Calculated properties

Crystal; System; Functional; Remark; Mole fraction at the temperature giving a vapor pressure of 1 Torr
gaseous AlC8H20NO in the saturated vapor over solid Al2(C6H14NO)2(Me)4 (C6H14NO has SMILES CC(C)N([O-])C(C)C); molecular crystal, SG P-1, 1 f.u./primitive cell; r²SCAN+rVV10//rev-vdW-DF2; "the same calculation in rev-vdW-DF2 missed its lab check on differences between like compounds; melting and decomposition are ignored; a very soft mode may overstate the entropy and pressure"; 0.00091
gaseous GaC13H27O2 in the saturated vapor over solid Ga2(C5H9O2)2(C4H9)4 (C5H9O2 has SMILES [O-]CC1CCCO1, C4H9 has SMILES [CH2-]C(C)C); molecular crystal, SG P-1, 1 f.u./primitive cell, hypothetical structure modeled on the Al analog; PBE0-D4//rev-vdW-DF2; "the same calculation in rev-vdW-DF2 missed its lab check on differences between like compounds; melting and decomposition are ignored; this method overstates metal-organics' vapor pressures, on average over tenfold"; 0.0010
gaseous ZnBr2 in the saturated vapor over solid ZnBr2; framework solid, SG I41/acd, 16 f.u. per primitive cell; rev-vdW-DF2; "this method missed its lab check on differences between like compounds; melting and decomposition are ignored; this functional's sublimation energies depend on the pseudopotentials"; 1
gaseous Zn2(S2CNEt2)4 in the saturated vapor over solid Zn2(S2CNEt2)4; molecular solid, space group: P21/c, formula units per primitive cell: 2; r²SCAN-D4//rev-vdW-DF2; "the same calculation in rev-vdW-DF2 missed its lab check on differences between like compounds; melting and decomposition are ignored; this method overstates metal-organics' vapor pressures, on average over tenfold"; 8.1e-06